Computed values

Q: What does PBE+U give for tetragonal Ba3VO4F (space group I4/mcm)?
A: The magnetization M is 0.2 Bohr magnetons per atom.

Task: estimate the DFT (LDA) result for rhombohedral Mn2Ir4HgGe (space group R-3m) (under biaxial strain of -1.5% in the (0001) plane).
Answer: magnetization M 1.0 Bohr magnetons per atom

Q: What does DFT-PBE give for tetragonal Ag2CuTi (space group P4/mmm) (under 16 GPa pressure)?
A: The magnetization M is 0.0 Bohr magnetons per atom.

When unstrained ZrCo2Sn (Heusler, Fm-3m) is measured, the saturation moment per atom is 0.453 μB.
Task: estimate the DFT (LDA) result for cubic ZrCo2Sn (space group Fm-3m) (lattice fixed to that of TiCo2Sn) (remark: doubtful: the smearing may have much effect on the result).
Answer: magnetization M 0.2 Bohr magnetons per atom

Q: What does DFT-r2SCAN give for monoclinic SnCu3O4 (space group P2/m) (under 1.5 GPa pressure)?
A: The magnetization M is 0.1 Bohr magnetons per atom.

Task: estimate the PBE+U result for cubic Ca2CrReO6 (space group Fm-3m) (lattice fixed to that of Sr2CrReO6) (remark: doubtful).
Answer: magnetization M 0.1 Bohr magnetons per atom

Q: What does DFT (LDA) give for LiFeNbO4 (space group Imma) (-2.4% uniaxial strain along [100])?
A: The magnetization M is 0.6 Bohr magnetons per atom.

Task: estimate the RPBE result for cubic MnTe (space group Fm-3m) (remark: not the ground state).
Answer: magnetization M 2.4 Bohr magnetons per atom

Q: What does WC give for ScFeO3 (space group R-3) (on the lattice of GaFeO3)?
A: The magnetization M is 0.0 Bohr magnetons per atom.

Task: estimate the DFT-PBE result for orthorhombic CoSO4 (space group Cmcm) (under biaxial strain of +1.2% in the (100) plane).
Answer: magnetization M 0.5 Bohr magnetons per atom

Task: estimate the PBE0 result for orthorhombic NaFeF3 (space group Cmcm) (alternating spin-up and spin-down (001) planes).
Answer: magnetization M 0.0 Bohr magnetons per atom

Task: estimate the TASK result for rhombohedral NiPSe3 (space group R3) (under biaxial strain of -0.75% in the (0001) plane).
Answer: magnetization M 0.0 Bohr magnetons per atom

Q: What does DFT-PBEsol give for rutile MoO2 (space group P42/mnm)?
A: The magnetization M is 0.6 Bohr magnetons per atom.

Task: estimate the DFT-r2SCAN result for monoclinic NaLiMn2O4 (space group P2).
Answer: magnetization M 0.0 Bohr magnetons per atom

Task: estimate the WC result for a 2D sheet of VO2 (remark: doubtful).
Answer: magnetization M 0.3 Bohr magnetons per atom

As measured, CoFe (Pm-3m) has a saturation moment per atom of 2.4 μB (nearly complete atomic order).
Q: What does DFT-PBE give for CoFe (space group Pm-3m)?
A: The magnetization M is 2.2 Bohr magnetons per atom.